Task: estimate the r2SCAN-D4//ωB97X-D3(BJ) result for e + Se(NH2) → Se+ + NH2- + e (ion-pair production, gas phase) (remark: not checked against measurements).
Answer: thermochemical threshold energy at 0 K 11.98 eV